Calculated properties

With transition-state theory with Eckart tunneling on ωB97M-V//ωB97X-D3(BJ), we obtain for the gas-phase protolysis SnCl4 + CH3CH2OH → Sn(CH3CH2O)Cl3 + HCl (remark: this method missed its lab check on rates) a log10(k∞/cm³ molecule⁻¹ s⁻¹) at 100 °C of -20.6, a log10(k∞/cm³ molecule⁻¹ s⁻¹) at 200 °C of -19.3, a log10(k∞/cm³ molecule⁻¹ s⁻¹) at 300 °C of -18.4 and a log10(k∞/cm³ molecule⁻¹ s⁻¹) at 400 °C of -17.8.
Calculations on the gas-phase protolysis Pt(MeCp)(CH3)(NH2)2 + NH3 → Pt(MeCp)(NH2)3 + CH4 with transition-state theory with Eckart tunneling on PBE0-D3(BJ)//ωB97X-D3(BJ) (remark: the same calculation in ωB97M-V missed its lab check on rates) yield a log10(k∞/cm³ molecule⁻¹ s⁻¹) at 100 °C of -38.8, a log10(k∞/cm³ molecule⁻¹ s⁻¹) at 200 °C of -33.8, a log10(k∞/cm³ molecule⁻¹ s⁻¹) at 300 °C of -30.4 and a log10(k∞/cm³ molecule⁻¹ s⁻¹) at 400 °C of -27.9.
With transition-state theory with Eckart tunneling on CCSD(T)//ωB97X-D3(BJ), we obtain for the gas-phase protolysis WCl3F2 + HF → WCl2F3 + HCl (remark: the same calculation in ωB97M-V missed its lab check on rates; overstated, as the saddle lies below the reactants; strong spin-orbit coupling is left out; its basis overbinds saddles with such heavy atoms, so the barrier is probably too low) a log10(k∞/cm³ molecule⁻¹ s⁻¹) at 100 °C of -11.5, a log10(k∞/cm³ molecule⁻¹ s⁻¹) at 200 °C of -11.9, a log10(k∞/cm³ molecule⁻¹ s⁻¹) at 300 °C of -12.1 and a log10(k∞/cm³ molecule⁻¹ s⁻¹) at 400 °C of -12.2.
Calculations on the gas-phase abstraction Si(OCH3)4 + CH3 → Si(OCH2)(OCH3)3 + CH4 with transition-state theory with Eckart tunneling on PW6B95-D3(BJ)//ωB97X-D3(BJ) yield a log10(k∞/cm³ molecule⁻¹ s⁻¹) at 100 °C of -16.9, a log10(k∞/cm³ molecule⁻¹ s⁻¹) at 200 °C of -16.2, a log10(k∞/cm³ molecule⁻¹ s⁻¹) at 300 °C of -15.6 and a log10(k∞/cm³ molecule⁻¹ s⁻¹) at 400 °C of -15.2.